When an O vacancy holding one H (charge 0; as H on metal; the missing O was bonded to 4 Zn; nearest metals Zn at 2.0 Å, Zn at 2.0 Å, Zn at 2.0 Å, Zn at 2.2 Å and Zn at 3.2 Å) in amorphous In-Ga-Zn oxide (In:Ga:Zn = 1:3:6) is calculated with r²SCAN (remark: not checked against measurements; a learned potential made the glass; it may ionize in a larger cell; this form is never the stable one in HSE06), the overall ESR hyperfine broadening from In, Ga and H nuclei (standard deviation σ) is 3.5 mT, the overall ESR hyperfine broadening from In, Ga and H nuclei (standard deviation σ, single dominant nucleus excluded) is 2.9 mT and the spin delocalization (participation ratio, fraction of the ~150-atom cell) is 0.049.
When the Sb + Xe system (two neutral atoms in free space) (lowest-energy state found, with respect to the isolated atoms) is calculated with scalar-relativistic MP2 (remark: not checked against measurements), the pair potential V(r) at r = 3.75 Å is 0.044 eV and the pair potential V(r) at r = 4 Å is 0.000 eV.
When wurtzite AlN with 16.7% In on the cation sublattice ((0001) film, -3% biaxial strain, one Al40In8N48 SQS) is calculated with r2SCAN+rVV10 (remark: this method missed its lab check), the ordinary component of the high-frequency dielectric tensor, E ⊥ c is 4.50 and the high-frequency dielectric constant parallel to the c axis is 4.81.
When gaseous Co(PF3)3 (name: tris(trifluorophosphine)cobalt) is calculated with ωB97M-V//ωB97X-D3(BJ), the energy of the relaxed cation relative to the cation at the neutral geometry is -1.09 eV and the ΔE_relax (anion, neutral geometry → anion geometry) is -0.80 eV.
We ran r2SCAN+rVV10 on WOCl4 adsorbed on bare Co(0001) (coverage 1.19 per nm², reacted: split into WOCl3 (on Co) and Cl (on Co), 1 W-Cl bond opened) (remark: this method missed its lab check; other products may be lower) and found that its adsorption energy with surface reaction, referenced to the gas-phase molecule (exothermic negative) is -4.00 eV.
When the gas-phase addition of NH3 to RuOF4 to form Ru(NH2)(OH)F4 is calculated with ωB97X-D3(BJ) (remark: spin-contaminated), the ΔS‡(298 K, 1 bar) from separated reactants on the triplet surface is -130.0 J/(mol K) and the zero-point energy contribution to the activation enthalpy relative to the separated reactants on the triplet pathway is -10.6 kJ mol⁻¹.
When ruthenium (0001) surface, bare before adsorption, with 7.9 × 10¹⁴ O atoms/cm² adsorbed (lateral cell area of 0.76 nm²) is calculated with r2SCAN+rVV10 (remark: this method missed its lab check on level shifts), the electron work function is 5.89 eV and the work function shift with respect to the unmodified surface is 0.81 eV.
We ran ωB97M-V//ωB97X-D3(BJ) on the gas-phase dissociative ionization e⁻ + Al(nBu)Cl2 → AlCl2 + nBu⁺ (rearranged) + 2 e⁻ (remark: not checked against measurements) and found that its thermodynamic threshold (T = 0 K) is 10.48 eV.
We ran r²SCAN on an In atom (bonded to 5 O at 2.05 to 2.16 Å) in In-Ga-Zn oxide (amorphous, 4:1:1 metal atomic ratio) (undefected host, quenched structure no. 3) (remark: such values missed their lab check, which had only other elements; a learned potential made the glass) and found that its C_Q(¹¹⁵In) is 184 MHz and its electric field gradient asymmetry parameter is 0.54.
We ran PBEsol + dilute-defect thermodynamics on Al3Pt2 in P-3m1, trigonal (0.2 atomic percent excess aluminum) (remark: the same calculation in r2SCAN missed its lab check on diffusion in compounds) and found that its effective activation energy for Al-vacancy-mediated diffusion in the basal plane at 300 °C (formation + migration) is 3.60 eV, its effective activation energy for Pt-vacancy-mediated diffusion in the basal plane at 300 °C (formation + migration) is 3.04 eV, its effective activation energy for diffusion in the basal plane via the Pt antisite-vacancy pair at 300 °C (formation + migration) is 7.70 eV, its effective activation energy of diffusion perpendicular to the c axis at 300 °C, Al interstitial mechanism, formation and migration included is 1.57 eV and its effective activation energy of diffusion perpendicular to the c axis at 300 °C, Pt interstitial mechanism, formation and migration included is 4.41 eV.
We ran LC-ωPBE-D3(BJ)/SMD//B3LYP-D4 on the cleavage of the Si–F bond in Si(SiH3)3–F (a cluster model of halogen-etched silicon) by H3PO4 in aqueous solution (3 extra explicit H2O, [etchant] = 1 M, associative pathway) (remark: this method missed its lab check) and found that its Gibbs energy change ΔG for forming the prereaction complex from the separated reactants at 25 °C is 20.8 kJ mol⁻¹, its ΔG(separated reactants → intermediate adduct) at 25 °C is 44.2 kJ mol⁻¹, its ΔG‡ of the second TS (Si–F scission with H transfer, 25 °C) measured from the separated reactants is 57.4 kJ mol⁻¹ and its Gibbs free energy of the product complex relative to the separated reactants at 25 °C is 14.1 kJ mol⁻¹.
We ran r2SCAN+rVV10 on the reaction Hf(NMe2)4 → Hf(NMe2)3* + NMe2* (Hf(NMe2)4 = tetrakis(dimethylamido)hafnium) at a full inhibitor layer of benzotriazole (bound by benzotriazole → C6H5N3*; 2.0 per nm²) on bare W(110) (1.48 nm² cell) and found that its qB(reacting W, TS) from Bader charge analysis is 0.26 e, its qB(reacting Hf, TS) from Bader charge analysis is 2.37 e and its qB(reacting N, TS) from Bader charge analysis is -1.15 e.
When P_Sb in indium(III) antimonide is calculated with r2SCAN+rVV10 with HSE06 band edges (remark: this method missed its lab check), the single stable charge state of the dopant is 0.00 e.
When a freestanding 0.74 nm thick membrane with (111) surface orientation, made of nickel monoaluminide in Pm-3m, cubic (9 atomic layers, Al-terminated on both sides, ordered Cl adlayer of 7.1 atoms/nm² on the top surface, T = 300 K, transport along [1-21]) is calculated with PBEsol on rescaled r2SCAN geometries (remark: not checked against measurements), the ballistic electrical conductance per unit transverse length is 8.80 G₀/nm, the G_ballistic/A is 0.917 ×10¹⁵ S/m², the specific ballistic conductance (G/A) divided by its bulk value is 0.874, the σ/σ_bulk in the constant relaxation time approximation with τ = τ_bulk is 0.798 and the ballistic conductance relative to the clean film along the same crystal direction is 0.925.
When the reaction H2O2 + Ga(OH)2(AsH2)(H2O) → H2O + Ga(OH)2(OAsH2)(H2O) in aqueous solution (non-ionized species at 1 mol·L⁻¹ in pure water, solvent not modeled explicitly) is calculated with ωB97M-V/C-PCM//B3LYP-D4 (remark: checked against only a few measurements), the free-energy change ΔG from reactants to products at 25 °C is -293.4 kJ mol⁻¹.
We ran harmonic transition-state theory on RPBE//rev-vdW-DF2 on the reaction Rh(Me-amd)(CO)2* → Rh(CO)2* + Me-amd* on Al/Rh-terminated RhAl(110) (Me-amd: N,N'-dimethylacetamidinate) and found that its decadic logarithm of the forward rate coefficient in s⁻¹ at 200 °C is 12.8, its decadic logarithm of the forward rate coefficient in s⁻¹ at 300 °C is 12.8, its decadic logarithm of the forward rate coefficient in s⁻¹ at 400 °C is 12.8, its log10 of the reverse rate coefficient in s⁻¹ per surface site at 300 °C, for unit coverages of the reacting species is 4.9 and its log10 of the probability of reaction per surface impingement from the gas at 300 °C is 0.0.
When the gas-phase reaction Al(tBu)Cl2 → AlHCl2 + Me2C=CH2 is calculated with ωB97M(2)//PBE0-D3(BJ) (remark: not checked against measurements), the reaction enthalpy at 298 K is 98.2 kJ mol⁻¹.
When substitutional Zn on the Ga site in freestanding GaS monolayer is calculated with HSE (remark: such sites, shapes and spins missed their lab check), the net spin polarization N_↑ − N_↓ in the -1 charge state is 0.0 Bohr magnetons, the distance from Zn to the nearest S atom, charge state q = -1 is 2.38 Å and the net Bader charge of Zn in the -1 charge state is 0.69 e.
When wurtzite ZnO with 58.3% Mg on the cation sublattice (σ = 0, single SQS configuration, Mg28Zn20O48) is calculated with GGA-PBEsol (remark: not checked against measurements), the low-frequency dielectric constant for E ⊥ c, clamped cell is 6.98 and the static dielectric constant parallel to c at constant strain, ε∥^S is 8.17.
We ran r2SCAN+rVV10 on rescaled rev-vdW-DF2 geometries on substitutional Mo at the Co site 0.9 Å below the Co/Si-terminated CoSi(100) surface (remark: the same calculation in rev-vdW-DF2 missed its lab check on pure metals; the slab may have a lower magnetic state) and found that its energy of the impurity at this site relative to the same kind of site 4.3 Å deep (negative means more stable here) is -1.05 eV.
When a surface O atom (bonded to 2 Y, and to Hf of the adsorbate; 0.3 Å above the adsorbate-free surface's top heavy atom) beside the adsorbed product of the step O-H* + HfCl4 → O-HfCl3* + HCl on hydroxylated bixbyite Y2O3(111) surface with 3.1 bridging OH groups per nm² (at a coverage of 0.52/nm²) is calculated with r2SCAN+rVV10 (remark: the product may have lower forms), the O-Y bond length (min) is 2.52 Å, the largest bonded O–Y distance is 2.54 Å and the r(O_surf–Hf_ads) is 1.91 Å.
When wurtzite Al0.67Sc0.33N with 8.33% B on the cation sublattice ((0001) film, +1% epitaxial strain, one Al28Sc16B4N48 SQS supercell, single-domain state) is calculated with GGA-PBEsol (remark: not checked against measurements), the stress-form piezoelectric constant (e33) is 2.86 C/m², the stress-form piezoelectric constant (e31) is -0.81 C/m², the stress-form piezoelectric constant (e15) is -0.19 C/m² and the e31,f is -3.07 C/m².
When an In atom (bonded to 5 O and 1 H; to 5 O without the defect; 1.92 Å from the defect) at interstitial H (charge -1; as H on metal; nearest metals Zn at 1.7 Å, In at 1.9 Å, Ga at 2.4 Å, Zn at 3.2 Å and In at 3.3 Å) in In-Ga-Zn oxide (amorphous, 3:1:2 metal atomic ratio) is calculated with r²SCAN (remark: such values missed their lab check, which had only other elements; a learned potential made the glass; usually not the lowest form at this charge), the C_Q(¹¹⁵In) is 122 MHz and the electric field gradient asymmetry parameter is 0.73.
We ran HSE on the (H_i + V_As) complex in aluminum arsenide (energetically preferred configuration in each charge state) (remark: not checked against measurements) and found that its change in charged-state formation energy at EF = VBM, q = +2, hydrostatic ΔV/V = -1.5% is 55 meV, its change in charged-state formation energy at EF = VBM, q = +2, hydrostatic ΔV/V = +1.5% is -67 meV, its strain-induced change in formation energy of the defect in charge state +2 with the Fermi level at the valence band maximum, most favourable orientation, (001) biaxial strain of +2% is 127 meV, its change in defect formation energy at -1% strain under uniaxial stress along [110] for charge state +2, most favorable orientation, Fermi level at the VBM is 129 meV and its change in defect formation energy at +1% strain under uniaxial stress along [110] for charge state +2, most favorable orientation, Fermi level at the VBM is 30 meV.